Relaxed structures from a DFT study of these cases:
- C on O's site with added H near the interface of amorphous Al2O3 on β-Ga2O3(-201)
- C on O's site near the interface of amorphous Al2O3 on β-Ga2O3(-201)

They can include metastable forms and reference structures, such as a clean host or a free molecule. Learned potentials proposed many of the starting structures, and made any amorphous part.

A periodic cell (Al48CGa60HO161, charge +2, net moment 1 μB), relaxed in r2SCAN:
271
Lattice="10.5862 0 0 0.3246 10.5813 0 0 0 25.3893" pbc="T T T"
Al 0.465 9.922 0.033
Ga 5.966 8.678 0.128
Ga 3.676 6.654 0.218
Ga 7.826 0.139 0.426
Ga 9.877 2.249 0.357
Ga 1.689 4.233 0.442
O 3.375 4.854 0.825
O 5.443 6.94 0.788
O 7.599 9.073 1.043
O 0.984 2.67 1.089
O 0.398 5.512 1.077
O 4.761 9.953 1.101
O 9.586 0.467 1.186
O 3.879 1.912 1.233
O 6.202 4.014 1.153
O 8.385 6.129 1.163
O 6.647 1.432 1.26
O 2.606 7.689 1.281
O 10.483 8.488 1.311
O 1.845 10.426 1.314
O 8.814 3.381 1.416
Ga 6.454 5.879 2.015
Ga 4.337 3.758 2.081
Ga 2.075 1.599 2.228
Ga 1.035 7.181 2.236
Ga 8.686 8.019 2.185
Ga 3.209 9.274 2.156
Ga 5.064 0.791 2.41
Ga 7.266 2.896 2.473
Ga 9.377 4.942 2.476
Ga 10.835 10.109 2.63
O 4.938 5.304 3.132
O 2.764 3.204 3.171
O 7.119 7.353 3.16
O 3.312 0.385 3.292
O 5.501 2.524 3.329
O 9.889 6.71 3.258
O 7.66 4.633 3.357
O 2.062 6.035 3.434
O 4.277 8.193 3.418
O 1.482 8.828 3.403
O 0.625 1.072 3.497
O 9.254 9.441 3.466
O 6.443 10.26 3.516
O 8.311 1.77 3.611
O 10.511 3.932 3.582
Ga 3.778 6.497 3.938
Ga 5.981 8.534 3.999
Ga 7.786 0.101 4.147
Ga 10.001 2.263 4.14
Ga 1.654 4.357 4.058
Ga 3.181 0.53 5.138
Ga 9.744 6.881 5.117
Ga 5.365 2.657 5.176
Ga 7.547 4.77 5.196
Ga 1.368 8.961 5.233
O 4.874 0.979 5.731
O 9.243 5.217 5.746
O 7.05 3.096 5.776
O 0.824 7.298 5.76
O 3.044 9.451 5.757
O 4.219 3.849 5.947
O 1.48 4.5 5.93
O 6.398 5.963 5.944
O 3.653 6.619 5.859
O 5.852 8.714 5.89
O 7.667 0.267 5.997
O 2.053 1.723 5.964
O 9.851 2.397 5.999
O 8.601 8.047 5.952
O 10.776 10.169 5.98
Ga 2.664 3.267 6.95
Ga 4.838 5.399 6.924
Ga 1.889 6.243 6.935
Ga 7.041 7.484 6.936
Ga 4.086 8.357 6.914
Ga 0.487 1.143 6.958
Ga 8.09 2.033 7.004
Ga 10.274 4.152 6.975
Ga 9.219 9.588 6.959
Ga 6.239 10.487 6.951
O 9.291 0.781 8.004
O 6.539 1.445 8.04
O 0.906 2.914 7.978
O 3.094 5.042 7.974
O 0.344 5.662 8.017
O 5.264 7.138 7.966
O 2.514 7.787 7.962
O 7.452 9.222 7.966
O 4.704 9.893 7.967
O 8.726 3.565 8.05
O 1.503 0.084 8.211
O 3.695 2.219 8.22
O 5.872 4.358 8.235
O 8.059 6.429 8.244
O 10.22 8.557 8.263
Ga 3.215 0.512 8.706
Ga 5.381 2.678 8.742
Ga 1.359 8.972 8.744
Ga 7.565 4.761 8.815
Ga 9.765 6.853 8.774
Ga 9.179 0.943 9.835
Ga 0.78 3.075 9.813
Ga 2.945 5.199 9.821
Ga 5.143 7.272 9.815
Ga 7.353 9.306 9.796
O 0.266 1.411 10.412
O 2.47 3.516 10.395
O 4.634 5.616 10.43
O 6.839 7.669 10.426
O 8.935 9.902 10.519
O 6.124 10.488 10.516
O 3.07 0.643 10.565
O 10.23 4.279 10.632
O 1.8 6.385 10.647
O 3.976 8.443 10.613
O 1.206 9.13 10.619
O 8.045 2.136 10.706
O 5.332 2.789 10.664
O 7.439 4.855 10.729
O 9.634 7.026 10.659
Ga 6.42 1.395 11.388
Ga 1.322 0.305 11.573
Ga 3.491 2.435 11.601
Ga 10.07 8.766 11.641
Ga 4.569 9.98 11.593
Ga 8.732 3.72 11.657
Ga 5.649 4.615 11.707
Ga 0.26 5.825 11.674
Ga 7.873 6.66 11.713
Ga 2.423 7.901 11.65
O 4.548 1.137 12.608
O 1.954 1.828 12.591
O 2.817 9.627 12.64
O 10.646 10.334 12.628
O 4.129 3.965 12.654
O 6.298 6.12 12.698
O 8.525 8.208 12.684
O 1.295 4.739 12.849
O 9.134 5.472 12.771
O 0.665 7.603 12.784
O 5.697 8.963 12.825
O 9.689 2.626 12.88
O 3.444 6.888 12.942
H 6.989 2.598 12.962
O 7.032 3.557 13.134
C 7.107 0.823 13.225
Ga 0.836 3.044 13.317
Ga 9.206 0.926 13.411
Ga 2.977 5.185 13.445
Ga 5.138 7.327 13.456
Ga 7.388 9.354 13.47
Al 4.583 1.152 14.363
O 6.456 1.27 14.415
Al 2.745 9.758 14.406
Al 9.21 5.602 14.582
Al 0.553 7.749 14.602
O 4.41 10.135 14.884
Al 7.086 3.528 15.023
O 1.336 0.336 15.132
O 0.232 6.086 15.115
O 9.132 1.117 15.238
O 0.94 2.969 15.157
O 8.806 3.995 15.194
O 2.138 8.305 15.185
O 3.699 2.342 15.338
O 5.694 4.619 15.317
O 2.927 5.108 15.253
O 7.997 6.698 15.308
O 5.291 7.432 15.303
O 7.299 9.431 15.327
O 9.959 8.842 15.448
Al 2.025 1.752 15.941
Al 6.398 6.213 16.026
Al 7.203 0.641 16.143
Al 9.984 2.889 16.101
Al 4.101 3.983 16.135
Al 5.498 9.073 16.162
Al 10.439 10.463 16.262
Al 1.447 5.284 16.448
Al 8.45 8.205 16.379
O 7.224 2.479 16.488
O 5.565 0.19 16.929
Al 2.297 8.427 17.001
O 0.055 1.516 17.162
O 10.647 4.248 17.167
O 6.709 8.045 17.331
O 3.926 9.122 17.266
O 8.68 10.457 17.307
O 2.694 4.272 17.421
O 6.916 5.293 17.433
O 1.498 6.879 17.358
O 2.615 1.144 17.54
O 1.029 9.62 17.45
O 5.05 3.55 17.725
O 9.302 7.185 17.693
Al 4.079 0.2 17.907
Al 6.865 3.431 18.021
Al 1.072 0.583 18.314
Al 8.269 5.88 18.38
Al 0.323 7.399 18.732
Al 3.779 4.145 18.772
O 8.522 4.112 18.781
Al 10.285 4.061 18.878
Al 7.791 0.473 18.95
O 6.68 1.898 19.07
Al 6.627 8.191 19.138
O 4.418 0.446 19.638
O 10.654 5.721 19.554
O 2.094 7.91 19.621
O 4.157 5.579 19.69
O 7.521 6.734 19.732
O 4.925 8.321 19.713
O 7.546 9.558 19.734
O 0.511 2.833 19.829
O 10.3 8.579 19.926
O 1.184 0.184 19.956
O 9.154 0.661 19.958
O 3.49 2.922 20.006
Al 5.253 2.076 20.249
Al 3.591 7.187 20.16
Al 1.955 3.04 20.846
Al 1.246 9.11 20.848
Al 4.444 9.717 20.79
O 5.839 3.718 20.923
Al 9.08 9.556 20.93
Al 10.548 1.247 20.954
Al 5.034 5.293 21.343
Al 0.317 5.786 21.318
Al 7.993 6.466 21.429
O 1.664 4.635 21.666
O 9.236 5.195 21.831
O 4.086 6.852 21.831
O 2.937 9.417 21.75
O 5.447 1.462 21.936
O 8.66 8 21.95
O 10.629 10.204 21.945
O 1.569 1.801 21.975
O 0.908 7.291 21.993
O 6.404 6.231 22.08
O 5.565 9.306 22.078
O 9.508 2.187 22.249
O 8.161 10.522 22.328
Al 5.619 3.114 22.75
O 4.288 4.367 22.73
Al 6.175 0.055 22.755
Al 5.485 7.637 22.843
Al 8.896 3.707 22.915
Al 9.265 0.63 23.244
Al 2.658 4.746 23.171
O 7.193 3.688 23.482
Al 3.104 9.401 23.555
Al 1.739 1.708 23.704
Al 0.985 7.354 23.73
Al 8.629 8.268 23.706
O 6.919 7.947 24.003
O 3.058 0.519 24.1
O 2.065 3.398 24.154
O 2.204 6.121 24.212
O 9.873 7.02 24.243
O 4.273 8.161 24.194
O 1.527 8.939 24.255
O 0.237 1.013 24.372
O 5.272 2.398 24.39
O 9.757 4.129 24.418
O 9.415 9.712 24.417
O 6.204 10.487 24.504
O 8.259 1.66 24.677
Al 4.489 0.959 25.146
Al 6.812 2.869 25.145
Al 9.583 5.642 25.304

A periodic cell (Al48CGa60HO161, charge +3), relaxed in r2SCAN:
271
Lattice="10.5862 0 0 0.3246 10.5813 0 0 0 25.3893" pbc="T T T"
Al 0.464 9.931 0.022
Ga 5.979 8.674 0.12
Ga 3.683 6.658 0.207
Ga 9.883 2.255 0.34
Ga 7.831 0.137 0.413
Ga 1.69 4.236 0.427
O 3.372 4.861 0.835
O 5.446 6.947 0.802
O 0.982 2.681 1.102
O 6.211 4.016 1.149
O 0.395 5.514 1.085
O 7.598 9.08 1.06
O 4.767 9.948 1.106
O 9.591 0.467 1.187
O 3.88 1.912 1.231
O 8.391 6.137 1.165
O 6.655 1.424 1.27
O 2.618 7.681 1.298
O 10.486 8.488 1.322
O 1.847 10.427 1.321
O 8.83 3.377 1.427
Ga 6.464 5.88 2.009
Ga 4.342 3.759 2.069
Ga 3.219 9.277 2.146
Ga 2.079 1.601 2.219
Ga 1.038 7.179 2.233
Ga 8.693 8.019 2.18
Ga 5.076 0.789 2.394
Ga 7.274 2.895 2.459
Ga 9.393 4.941 2.464
Ga 10.842 10.109 2.623
O 4.945 5.303 3.139
O 2.772 3.199 3.187
O 7.13 7.354 3.179
O 3.318 0.388 3.29
O 5.505 2.53 3.318
O 7.667 4.639 3.346
O 9.892 6.71 3.27
O 4.275 8.209 3.445
O 1.487 8.831 3.417
O 0.631 1.067 3.515
O 2.054 6.044 3.461
O 9.268 9.438 3.487
O 6.44 10.274 3.54
O 8.308 1.785 3.632
O 10.505 3.943 3.613
Ga 3.781 6.502 3.92
Ga 5.988 8.541 3.991
Ga 7.795 0.105 4.133
Ga 10.006 2.263 4.138
Ga 1.657 4.355 4.056
Ga 3.176 0.546 5.121
Ga 5.356 2.678 5.148
Ga 9.742 6.891 5.118
Ga 7.543 4.791 5.169
Ga 1.377 8.969 5.236
O 4.86 1.008 5.739
O 7.034 3.125 5.776
O 9.225 5.235 5.777
O 0.804 7.324 5.803
O 3.039 9.485 5.802
O 4.207 3.86 5.935
O 1.464 4.504 5.946
O 6.401 5.986 5.933
O 3.648 6.639 5.863
O 5.865 8.745 5.906
O 7.684 0.278 6
O 2.049 1.729 5.972
O 9.846 2.388 6.016
O 8.614 8.063 5.992
O 10.798 10.164 6.046
Ga 2.661 3.276 6.939
Ga 4.831 5.415 6.889
Ga 1.886 6.25 6.936
Ga 7.04 7.498 6.928
Ga 4.09 8.373 6.919
Ga 6.239 10.512 6.916
Ga 0.512 1.15 6.968
Ga 8.079 2.046 6.962
Ga 10.272 4.158 6.979
Ga 9.224 9.598 6.977
O 9.269 0.778 8.048
O 6.54 1.464 8.03
O 0.884 2.905 8.003
O 3.09 5.045 7.968
O 0.335 5.676 8.039
O 5.279 7.16 7.959
O 2.513 7.796 7.976
O 7.465 9.29 8.01
O 4.742 9.904 8.018
O 8.722 3.548 8.075
O 3.67 2.223 8.211
O 5.859 4.383 8.195
O 1.497 0.114 8.296
O 8.058 6.477 8.251
O 10.175 8.63 8.385
Ga 3.232 0.52 8.734
Ga 5.362 2.699 8.685
Ga 7.553 4.794 8.745
Ga 9.767 6.881 8.786
Ga 1.362 8.976 8.758
Ga 9.16 1.132 9.8
Ga 0.777 3.068 9.835
Ga 2.957 5.194 9.806
Ga 5.158 7.294 9.799
Ga 7.126 9.459 9.774
O 2.446 3.528 10.406
O 4.629 5.661 10.426
O 6.838 7.787 10.438
O 0.212 1.428 10.535
O 5.774 0.123 10.614
O 3.089 0.68 10.617
O 5.206 2.9 10.575
O 7.434 4.962 10.637
O 4.001 8.494 10.572
O 7.974 2.17 10.735
O 10.19 4.233 10.657
O 1.817 6.358 10.667
O 9.683 7.034 10.69
O 1.235 9.076 10.651
O 8.674 10.196 10.881
Ga 1.396 0.26 11.584
Ga 6.278 1.742 11.569
Ga 3.474 2.481 11.624
Ga 8.606 3.78 11.625
Ga 2.532 7.856 11.638
Ga 4.594 10.012 11.644
Ga 5.644 4.64 11.677
Ga 0.291 5.731 11.684
Ga 7.895 6.686 11.662
Ga 10.29 8.571 11.843
C 8.334 10.564 12.115
O 1.988 1.804 12.628
O 4.75 1.223 12.694
O 6.903 3.313 12.717
O 4.127 3.985 12.654
O 9.113 5.427 12.747
O 6.349 6.111 12.684
O 8.613 8.169 12.71
O 2.911 9.604 12.657
O 10.879 10.19 12.7
O 5.657 8.901 12.783
O 1.328 4.672 12.857
O 3.495 6.848 12.933
O 0.773 7.438 12.878
O 9.685 2.688 13.007
Ga 9.352 0.829 13.31
Ga 7.319 9.337 13.359
Ga 0.948 3.015 13.46
Ga 2.985 5.18 13.483
Ga 5.17 7.279 13.49
H 9.215 3.166 13.855
Al 2.79 9.726 14.444
Al 4.672 1.205 14.524
Al 6.849 3.388 14.539
Al 9.143 5.554 14.577
Al 0.624 7.601 14.714
O 6.352 1.708 14.855
O 8.615 3.833 14.899
O 4.456 10.148 14.89
O 1.308 0.27 15.127
O 9.088 0.929 15.106
O 0.191 5.929 15.127
O 5.68 4.547 15.21
O 2.211 8.238 15.202
O 7.266 9.532 15.176
O 3.545 2.316 15.346
O 0.76 2.922 15.256
O 2.888 5.052 15.277
O 8.007 6.685 15.296
O 5.336 7.389 15.313
O 10.008 8.73 15.414
Al 1.886 1.706 16.035
Al 6.438 6.109 15.96
Al 7.306 0.683 16.094
Al 4.065 3.903 16.125
Al 5.556 9.078 16.155
Al 10.514 10.341 16.176
Al 9.686 2.736 16.301
Al 1.368 5.141 16.485
Al 8.485 8.287 16.452
O 7.954 2.337 16.924
O 5.631 0.175 16.981
Al 2.366 8.319 17.04
O 0.087 1.367 17.119
O 10.471 4.169 17.209
O 8.712 10.223 17.211
O 1.488 6.783 17.32
O 6.76 8.095 17.307
O 3.978 9.076 17.25
O 2.656 4.152 17.433
O 6.981 5.235 17.375
O 1.052 9.483 17.442
O 2.603 1.043 17.559
O 5.107 3.518 17.653
O 9.317 7.175 17.701
Al 4.109 0.161 17.921
Al 6.988 3.394 18.084
Al 1.067 0.439 18.315
Al 8.247 5.908 18.387
Al 3.822 4.094 18.741
Al 0.335 7.393 18.709
Al 7.805 0.474 18.86
Al 10.227 4.074 18.961
O 8.473 4.207 18.984
O 6.656 1.875 19.113
Al 6.629 8.23 19.116
O 4.183 5.549 19.648
O 10.701 5.724 19.559
O 2.123 7.894 19.562
O 4.41 0.422 19.655
O 7.49 6.771 19.718
O 4.929 8.318 19.7
O 7.561 9.582 19.706
O 0.496 2.83 19.844
O 9.177 0.657 19.879
O 10.316 8.562 19.921
O 1.193 0.145 19.97
O 3.504 2.901 19.993
Al 3.613 7.158 20.12
Al 5.249 2.042 20.27
Al 1.963 3.036 20.829
Al 4.431 9.694 20.795
Al 10.548 1.245 20.926
O 5.835 3.697 20.933
Al 1.247 9.08 20.857
Al 9.077 9.563 20.893
Al 5.044 5.276 21.33
Al 0.338 5.798 21.317
Al 7.995 6.468 21.405
O 1.675 4.633 21.662
O 9.255 5.212 21.834
O 4.094 6.835 21.798
O 2.93 9.391 21.758
O 8.66 8.003 21.928
O 10.612 10.21 21.928
O 5.427 1.451 21.962
O 1.579 1.796 21.961
O 0.933 7.31 21.985
O 6.414 6.216 22.075
O 5.558 9.291 22.082
O 9.506 2.186 22.234
O 8.157 10.522 22.313
Al 6.173 0.043 22.749
Al 5.621 3.111 22.748
O 4.297 4.372 22.738
Al 5.491 7.618 22.83
Al 8.903 3.712 22.9
Al 9.264 0.63 23.221
Al 2.663 4.738 23.166
O 7.2 3.688 23.477
Al 3.11 9.39 23.555
Al 1.745 1.701 23.686
Al 0.992 7.356 23.726
Al 8.633 8.272 23.679
O 6.926 7.942 23.999
O 3.061 0.51 24.099
O 2.071 3.389 24.154
O 2.198 6.109 24.215
O 9.88 7.025 24.234
O 4.272 8.135 24.191
O 1.532 8.937 24.265
O 0.241 1.015 24.367
O 5.275 2.403 24.397
O 9.758 4.126 24.42
O 9.411 9.714 24.413
O 6.209 10.482 24.507
O 8.261 1.665 24.68
Al 4.491 0.963 25.134
Al 6.821 2.876 25.128
Al 9.584 5.649 25.293

A periodic cell (Al48CGa60HO161, charge +3), relaxed in r2SCAN:
271
Lattice="10.5862 0 0 0.3246 10.5813 0 0 0 25.3893" pbc="T T T"
Al 0.468 9.931 0.031
Ga 5.972 8.685 0.129
Ga 3.687 6.659 0.212
Ga 7.835 0.145 0.425
Ga 9.889 2.254 0.355
Ga 1.701 4.234 0.443
O 3.389 4.857 0.812
O 5.453 6.947 0.782
O 7.611 9.076 1.035
O 0.999 2.669 1.085
O 6.219 4.015 1.143
O 0.408 5.512 1.072
O 4.771 9.959 1.097
O 9.596 0.471 1.181
O 3.894 1.916 1.23
O 8.395 6.131 1.161
O 6.66 1.436 1.253
O 2.618 7.694 1.273
O 10.494 8.494 1.305
O 1.857 10.433 1.311
O 8.838 3.385 1.418
Ga 6.474 5.885 2.002
Ga 4.355 3.763 2.07
Ga 2.093 1.603 2.228
Ga 1.05 7.184 2.225
Ga 8.703 8.025 2.181
Ga 3.223 9.277 2.15
Ga 5.083 0.795 2.404
Ga 7.287 2.9 2.464
Ga 9.399 4.944 2.473
Ga 10.855 10.116 2.627
O 4.96 5.305 3.117
O 2.786 3.209 3.166
O 9.912 6.713 3.249
O 7.139 7.356 3.152
O 3.336 0.39 3.292
O 5.526 2.526 3.326
O 7.684 4.631 3.356
O 2.082 6.041 3.426
O 4.297 8.2 3.412
O 1.505 8.832 3.395
O 0.645 1.075 3.497
O 9.275 9.447 3.465
O 6.463 10.269 3.517
O 8.33 1.778 3.614
O 10.533 3.938 3.585
Ga 3.803 6.499 3.919
Ga 1.677 4.363 4.047
Ga 6.004 8.538 3.986
Ga 7.808 0.107 4.144
Ga 10.023 2.268 4.138
Ga 3.226 0.529 5.136
Ga 9.785 6.877 5.106
Ga 5.41 2.65 5.169
Ga 7.591 4.757 5.194
Ga 1.416 8.953 5.222
O 4.915 0.979 5.747
O 9.282 5.217 5.748
O 7.088 3.09 5.795
O 3.696 6.611 5.842
O 0.862 7.294 5.757
O 3.087 9.452 5.761
O 1.518 4.501 5.926
O 6.444 5.955 5.936
O 8.645 8.044 5.942
O 5.895 8.711 5.883
O 7.713 0.268 6.003
O 2.097 1.718 5.967
O 9.893 2.394 6.001
O 4.269 3.834 5.961
O 10.836 10.159 5.992
Ga 2.7 3.266 6.94
Ga 4.883 5.397 6.906
Ga 1.931 6.235 6.919
Ga 7.091 7.473 6.919
Ga 4.137 8.349 6.895
Ga 9.27 9.578 6.944
Ga 6.292 10.476 6.946
Ga 0.541 1.138 6.957
Ga 8.144 2.03 7.013
Ga 10.312 4.152 6.97
O 5.314 7.128 7.946
O 2.569 7.77 7.943
O 9.362 0.775 8
O 0.947 2.922 7.977
O 3.139 5.041 7.965
O 0.389 5.654 8.035
O 7.504 9.21 7.956
O 4.767 9.88 7.975
O 6.592 1.437 8.072
O 8.774 3.564 8.057
O 1.572 0.086 8.241
O 3.718 2.22 8.234
O 8.102 6.426 8.247
O 5.914 4.372 8.251
O 10.266 8.55 8.257
Ga 3.291 0.501 8.713
Ga 5.409 2.689 8.691
Ga 1.415 8.954 8.71
Ga 7.618 4.758 8.833
Ga 9.806 6.852 8.777
Ga 9.331 0.902 9.828
Ga 0.82 3.115 9.804
Ga 2.982 5.221 9.801
Ga 5.192 7.257 9.785
Ga 7.424 9.269 9.779
O 0.398 1.421 10.397
O 2.513 3.544 10.395
O 4.667 5.62 10.445
O 6.876 7.65 10.425
O 4.003 8.434 10.541
O 8.999 9.898 10.494
O 3.248 0.671 10.622
O 1.815 6.386 10.63
O 1.267 9.109 10.578
O 6.215 10.45 10.551
O 8.219 2.138 10.68
O 5.367 2.735 10.655
O 10.277 4.258 10.713
O 7.488 4.835 10.739
O 9.645 7.034 10.679
Ga 6.63 1.415 11.196
Ga 1.448 0.287 11.491
Ga 3.573 2.476 11.555
Ga 2.464 7.89 11.593
Ga 4.651 9.89 11.589
Ga 5.734 4.617 11.678
Ga 0.281 5.852 11.689
Ga 10.073 8.764 11.653
Ga 8.792 3.682 11.757
Ga 7.893 6.698 11.758
O 10.791 10.299 12.522
O 2.109 1.843 12.596
O 4.22 3.943 12.642
O 2.87 9.607 12.575
O 6.343 6.078 12.743
O 8.474 8.329 12.693
H 6.896 2.572 12.843
O 1.375 4.799 12.844
O 9.153 5.473 12.794
O 0.63 7.597 12.81
O 5.653 8.834 12.789
O 3.446 6.893 12.941
O 4.824 0.895 12.971
O 9.864 2.538 12.962
O 7.18 3.5 13.041
C 6.273 0.886 13.117
Ga 0.984 3.115 13.284
Ga 3.062 5.178 13.434
Ga 7.259 9.528 13.391
Ga 5.146 7.262 13.481
Ga 10.061 0.883 13.776
Al 2.65 9.723 14.312
O 6.375 1.519 14.475
Al 9.175 5.561 14.591
Al 0.464 7.721 14.635
O 1.196 0.442 14.842
Al 4.618 0.978 14.908
Al 7.08 3.302 14.936
O 4.264 9.944 14.925
O 8.922 0.783 15.148
O 0.198 6.044 15.131
O 0.869 3.013 15.163
O 8.767 3.951 15.189
O 2.939 5.084 15.242
O 2.011 8.367 15.212
O 5.689 4.421 15.261
O 7.927 6.622 15.307
O 5.255 7.295 15.346
O 7.16 9.443 15.294
O 3.557 2.297 15.393
O 9.843 8.749 15.529
Al 1.881 1.741 15.909
Al 6.345 5.989 15.904
Al 7.199 0.626 16.06
Al 4.048 3.917 16.14
Al 9.964 3.048 16.196
Al 5.405 8.962 16.164
Al 8.305 8.119 16.368
Al 10.134 10.354 16.44
O 7.322 2.433 16.536
Al 1.453 5.317 16.46
O 5.331 0.393 16.665
Al 2.214 8.469 17.04
O 10.499 1.516 17.071
O 10.653 4.31 17.231
O 3.869 9.119 17.312
O 2.684 4.315 17.43
O 6.811 5.29 17.437
O 1.427 6.911 17.354
O 6.659 8.194 17.38
O 0.922 9.675 17.434
O 8.531 10.447 17.359
O 2.462 1.108 17.486
O 5.012 3.496 17.708
O 9.209 7.15 17.703
Al 3.962 0.224 17.883
Al 6.835 3.401 18.002
Al 0.923 0.641 18.331
Al 8.156 5.881 18.389
Al 0.247 7.377 18.74
O 8.482 4.129 18.765
Al 3.776 4.168 18.77
Al 10.244 4.104 18.934
Al 7.747 0.506 19.007
O 6.633 1.898 19.08
Al 6.596 8.235 19.178
O 4.385 0.456 19.587
O 10.632 5.739 19.591
O 2.07 7.926 19.596
O 4.149 5.6 19.683
O 7.463 6.752 19.749
O 4.894 8.345 19.726
O 0.503 2.828 19.791
O 7.522 9.591 19.793
O 1.178 0.188 19.944
O 9.189 0.693 19.891
O 10.268 8.59 19.911
O 3.463 2.932 19.987
Al 5.207 2.095 20.244
Al 3.567 7.205 20.159
Al 1.935 3.055 20.838
Al 1.232 9.111 20.837
Al 4.417 9.745 20.786
O 5.812 3.729 20.908
Al 10.546 1.248 20.967
Al 9.065 9.551 20.95
Al 5.014 5.307 21.343
Al 0.298 5.807 21.35
Al 7.966 6.475 21.445
O 1.639 4.643 21.665
O 2.915 9.431 21.743
O 9.214 5.203 21.832
O 4.063 6.86 21.828
O 5.409 1.463 21.918
O 10.607 10.21 21.927
O 1.555 1.81 21.963
O 0.899 7.319 21.992
O 8.65 8.004 21.959
O 6.381 6.236 22.096
O 5.541 9.322 22.073
O 9.499 2.194 22.233
O 8.15 10.555 22.31
Al 6.162 0.066 22.747
Al 5.601 3.118 22.742
O 4.269 4.368 22.718
Al 5.466 7.65 22.844
Al 8.884 3.708 22.914
Al 9.249 0.646 23.249
Al 2.645 4.754 23.169
O 7.18 3.684 23.465
Al 3.099 9.409 23.55
Al 1.737 1.715 23.697
Al 0.984 7.368 23.735
Al 8.625 8.264 23.721
O 6.91 7.959 23.995
O 3.055 0.527 24.091
O 2.058 3.404 24.148
O 2.197 6.129 24.206
O 9.874 7.02 24.241
O 4.262 8.166 24.19
O 1.523 8.953 24.251
O 0.234 1.02 24.36
O 5.265 2.399 24.379
O 9.753 4.131 24.409
O 9.409 9.719 24.407
O 6.203 10.495 24.496
O 8.263 1.669 24.67
Al 4.487 0.96 25.141
Al 6.807 2.867 25.133
Al 9.589 5.639 25.302
